Compound; Space group; Theory; Cell volume per atom [Å³/atom]
Mn2Zn3Sb4; P3m1; r²SCAN+rVV10; 21.8
Be₃₇Si₅P₂₆; #21; SCAN; 13.7